When barium lanthanum manganese sulfide (BaLa2MnS5) [I4/mcm] is calculated with r2SCAN, the rms displacement along one axis at 298 K (Ba) is 0.116 Å, the rms displacement along one axis at 298 K (La) is 0.089 Å, the rms displacement along one axis at 298 K (Mn) is 0.095 Å and the rms displacement along one axis at 298 K (S) is 0.108 Å.
We ran r2SCAN on potassium lanthanum titanium oxide (KLaTiO4) [P4/nmm] (at a temperature of 300 K) and found that its lattice thermal conductivity within one 100 nm grain (a) is 3.8 W/(m K), its lattice thermal conductivity within one 100 nm grain (b) is 3.8 W/(m K) and its lattice thermal conductivity within one 100 nm grain (c) is 1.0 W/(m K).
We ran r2SCAN on Li2Sr6Cr2ON8 [P-1] and found that its rms displacement at 298 K (Cr, a) is 0.066 Å, its rms displacement at 298 K (Cr, b) is 0.063 Å, its rms displacement at 298 K (Cr, c) is 0.070 Å, its rms displacement at 298 K (O, a) is 0.096 Å, its rms displacement at 298 K (O, b) is 0.096 Å and its rms displacement at 298 K (O, c) is 0.139 Å.
We ran r2SCAN + SOC on mobile electrons in magnesium mercury selenide (Mg3HgSe4) [Pmn2_1] and found that its Seebeck coefficient at 900 K (doping 1e+18 per cm³) is -446 μV/K, its Seebeck coefficient at 900 K (doping 1e+19 per cm³) is -253 μV/K and its Seebeck coefficient at 900 K (doping 1e+20 per cm³) is -99 μV/K.
When valence-band holes in sodium zinc oxide (Na2Zn2O3) [P2_1/c] is calculated with r2SCAN + SOC, the Seebeck coefficient at 300 K (doping 1e+18 per cm³) is 521 μV/K, the Seebeck coefficient at 300 K (doping 1e+19 per cm³) is 326 μV/K, the Seebeck coefficient at 300 K (doping 1e+20 per cm³) is 156 μV/K and the Seebeck coefficient at 300 K (doping 1e+21 per cm³) is 76 μV/K.
When K2In2B2P4O16(OH)2 [P-1] is calculated with r2SCAN, the electron Frohlich coupling is 2.87, the electron polaron binding is 188 meV, the electron polaron mass is 1.1 m_e, the hole Frohlich coupling is 10.4 and the mean longitudinal polar phonon is 63 meV.
When 2H-NbSe2 is calculated with r2SCAN+rVV10, the formation energy is -1.01 eV per atom.
We ran r2SCAN on 15R-ZnS [R3m] (remark: signs depend on the cell's orientation) and found that its ions' part of the Pockels coefficient (r33) is -0.46 pm/V, its ions' part of the Pockels coefficient (r13) is 0.29 pm/V, its ions' part of the Pockels coefficient (r51) is 0.28 pm/V and its ions' part of the Pockels coefficient (r22) is -0.07 pm/V.
We ran HSE06 + SOC on valence-band holes in scandium tin telluride (Sc2SnTe4) [C2/m] and found that its Seebeck coefficient at 900 K (doping 1e+18 per cm³) is -46 μV/K, its Seebeck coefficient at 900 K (doping 1e+19 per cm³) is 59 μV/K and its Seebeck coefficient at 900 K (doping 1e+20 per cm³) is 159 μV/K.
We ran HSE06 on silver indium fluoride (Ag3InF8) [P1] and found that its electronic permittivity is 4.82, its refractive index is 2.20, its birefringence is 1.039, its reflectance below the gap is 0.140 and its electronic polarisability is 27.3 Å³ per formula unit.
We ran r2SCAN and HSE06 on Ag(AsF6)F [Pnma] (remark: has imaginary modes) and found that its electronic permittivity is 2.46, its ionic permittivity is 2.28, its refractive index is 1.57, its birefringence is 0.381, its reflectance below the gap is 0.049 and its electronic polarisability is 10.3 Å³ per formula unit.
We ran r2SCAN on Eu2MgH6 [P-3m1] (remark: has imaginary modes) and found that its most imaginary phonon frequency is -329 cm-1 and its highest phonon frequency is 1331 cm-1.
We ran r2SCAN + SOC on Ba2Sr2Bi2S [I4/mmm] (remark: The undoped crystal's own electrons and holes change the coefficient by 10 μV/K or more up to 10¹⁸ per cm³ at 600 K and up to 10¹⁹ at 900 K, and the second set's often at heavier doping and lower temperature too. Those values hang on the gap, and on giving electrons and holes the same relaxation time. r2SCAN usually makes a gap too narrow. HSE06 gives these bands a gap of 0.60 eV) and found that its undoped conductivity over relaxation time (300 K) is 0.00013 ×10¹⁸ per Ω m s, its undoped conductivity over relaxation time (600 K) is 0.036 ×10¹⁸ per Ω m s and its undoped conductivity over relaxation time (900 K) is 0.30 ×10¹⁸ per Ω m s.
When Cd2Br3F [C2/m] (at a temperature of 300 K) is calculated with r2SCAN+rVV10, the median speed (heat carriers along the best direction) is 1.4 km/s and the median lifetime (heat carriers along the best direction) is 5.9 ps.
We ran r2SCAN + SOC on valence-band holes in silver copper titanium sulfide (Ag2Cu2TiS4) [I-42m] and found that its Seebeck coefficient at 900 K (doping 1e+18 per cm³) is 780 μV/K, its Seebeck coefficient at 900 K (doping 1e+19 per cm³) is 582 μV/K, its Seebeck coefficient at 900 K (doping 1e+20 per cm³) is 385 μV/K and its Seebeck coefficient at 900 K (doping 1e+21 per cm³) is 199 μV/K.
We ran HSE06 + SOC on valence-band holes in barium phosphide (Ba5P4) [Cmce] and found that its highest power factor over relaxation time (300 K) is 6.8 ×10¹⁰ W/(m K² s), its highest power factor over relaxation time (600 K) is 15 ×10¹⁰ W/(m K² s) and its highest power factor over relaxation time (900 K) is 21 ×10¹⁰ W/(m K² s).